{"compound": "bare β-Si3N4(0001)", "system": "reaction GaMe3 → GaMe2* + Me* (dissociative adsorption), simulation box cross-sectional area: 1.50 nm2", "method": "HSE06-D3(BJ)//r2SCAN+rVV10", "calculated gap of the thin slab with its surface states (before the step) [eV]": 3.77, "highest occupied level of the slab (before the step, relative to vacuum) [eV]": -6.76, "lowest unoccupied level of the slab (before the step, relative to vacuum) [eV]": -2.99, "calculated gap of the thin slab with its surface states (with the products adsorbed) [eV]": 3.69}
{"compound": "low-cristobalite SiO₂(101) carrying 4.9 single silanol (≡Si–OH) sites per nm²", "system": "etch step (*O)Si(OH)3 + H2O(g) → *OH + Si(OH)4(g) (H2O breaking the last Si-O back bond; once the site has reacted with 2 H2O), simulation box with 1.63 nm² in-plane area", "method": "HSE06-D3(BJ)//r2SCAN+rVV10", "calculated gap of the thin slab with its surface states (before the step) [eV]": 7.71, "highest occupied level of the slab (before the step, relative to vacuum) [eV]": -9.18, "lowest unoccupied level of the slab (before the step, relative to vacuum) [eV]": -1.47, "calculated gap of the thin slab with its surface states (at the transition state) [eV]": 7.10, "calculated gap of the thin slab with its surface states (after the step, with any gaseous product gone) [eV]": 7.46, "highest occupied level of the slab (after the step, with any gaseous product gone, relative to vacuum) [eV]": -8.79}
{"compound": "(001)-oriented silicon with a chemisorbed hydrogen adlayer (2×1 reconstruction)", "system": "reaction SiH3CH3(g) + H* → SiH2CH3* + H2(g) (exchange with a surface group; the two bonds swap partners) at a surface Si atom, simulation box cross-sectional area: 2.36 nm2", "method": "HSE06-D3(BJ)//r2SCAN+rVV10", "remark": "its k-points omit Γ, so the gap may be too wide", "calculated gap of the thin slab with its surface states (before the step) [eV]": 2.41, "highest occupied level of the slab (before the step, relative to vacuum) [eV]": -5.63, "lowest unoccupied level of the slab (before the step, relative to vacuum) [eV]": -3.22, "calculated gap of the thin slab with its surface states (at the transition state) [eV]": 2.36, "calculated gap of the thin slab with its surface states (after the step, with any gaseous product gone) [eV]": 2.40, "highest occupied level of the slab (after the step, with any gaseous product gone, relative to vacuum) [eV]": -5.56}
{"compound": "clean AlN(11-20)", "system": "neutral C atom on N's site, 1.07 nm² cell", "method": "HSE06-D3(BJ)//r2SCAN+rVV10", "remark": "its k-points omit Γ, so the gap may be too wide", "calculated gap of the thin slab with its surface states (with C in the top atomic layer) [eV]": 2.74, "highest occupied level of the slab (with C in the top atomic layer, relative to vacuum) [eV]": -6.25, "lowest unoccupied level of the slab (with C in the top atomic layer, relative to vacuum) [eV]": -3.51, "calculated gap of the thin slab with its surface states (with C in the second atomic layer) [eV]": 1.66, "highest occupied level of the slab (with C in the second atomic layer, relative to vacuum) [eV]": -6.26, "lowest unoccupied level of the slab (with C in the second atomic layer, relative to vacuum) [eV]": -4.60}
{"compound": "F-Ge(100) surface (2×1, 1 F on each dimer atom)", "system": "etch step (*Ge)2(*GeF)GeF + HF(g) → (*Ge)2GeF2 + *GeHF (HF breaking the Ge-Ge dimer bond), simulation box with 1.28 nm² in-plane area", "method": "HSE06-D3(BJ)//r2SCAN+rVV10", "remark": "its k-points omit Γ, so the gap may be too wide", "calculated gap of the thin slab with its surface states (before the step) [eV]": 1.74, "highest occupied level of the slab (before the step, relative to vacuum) [eV]": -7.59, "lowest unoccupied level of the slab (before the step, relative to vacuum) [eV]": -5.85, "calculated gap of the thin slab with its surface states (at the transition state) [eV]": 1.57, "calculated gap of the thin slab with its surface states (with the products adsorbed) [eV]": 1.77}
{"compound": "Si0.5Ge0.5(100), with OH on each dimer's Si and H on its Ge, on alternate sides of the row", "system": "etch step (*Ge)(*GeH)(*Si)Si(OH) + HF(g) + H2O(g) → (*Ge)(*GeH)SiF(OH) + *SiH + H2O(g) (HF breaking the Si-Si back bond, with H2O as the proton's relay), at the Si that starts bonded to O at 1.66, Si at 2.36, Ge at 2.40 and Ge at 2.47 Å, whose 2.36 Å bond breaks, 1.22 nm² cell", "method": "HSE06-D3(BJ)//r2SCAN+rVV10", "remark": "its k-points omit Γ, so the gap may be too wide; one random arrangement of the alloy; other bonds change too", "calculated gap of the thin slab with its surface states (after the step, with any gaseous product gone) [eV]": 2.07, "highest occupied level of the slab (after the step, with any gaseous product gone, relative to vacuum) [eV]": -5.12, "lowest unoccupied level of the slab (after the step, with any gaseous product gone, relative to vacuum) [eV]": -3.05}